Computed values

| crystal | space group | system | method | remark | density of states N(E) averaged over approximately E<sub>F</sub> ± 0.2 eV [states/eV per atom] |
|---|---|---|---|---|---|
| Ta3Ru | Fm-3m | (110) surface, 4.5 Å film | r2SCAN+SOC | doubtful | 0.765 |
| InCoIrSc | F-43m, No. 216 | (110) surface plane, film thickness 8.9 Å | GGA-PBEsol | - | 0.824 |